Computed values

Compound; Functional; Remark; Molar enthalpy of reaction, Δ_rH_m, at 298 K [kJ mol⁻¹]
the gas-phase reaction TeH(NMe2) → TeH2 + MeN=CH2; ωB97M(2)//PBE0-D3(BJ); not checked against measurements; 43.4